According to r²SCAN, Al diffusion along the Σ17 (410)[001] symmetric tilt grain boundary in fcc Cu (remark: this method missed its lab check; may depend on the cell's width) has a diffusion activation energy along [1-40], including any defect formation of 1.40 eV, a change in diffusion activation energy from bulk to boundary (direction of lowest activation energy) of -1.15 eV and an activation enthalpy of s·δ·Dgb relative to volume diffusion, lowest-energy direction of -1.31 eV.